crystal  space group  functional  result
CaLaCuGe  F-43m  r²SCAN  reflectivity for light of wavelength 450 nm 61 %; reflectivity for light of wavelength 550 nm 52 %; reflectivity for light of wavelength 633 nm 43 %; reflectivity for light of wavelength 650 nm 44 %
C10H6Br4Cl2CuN2  C2/c  r²SCAN+rVV10  n-type DOS effective mass 12 m0; 300 K effective density of conduction-band states NC 1e+21 per cm³; CB1–CB2 separation within the CBM spin channel 0.01 eV; hole effective mass mp* 12 m0; hole density-of-states effective mass 8.0 m0; valence-band effective DOS at room temperature 5.7e+20 per cm³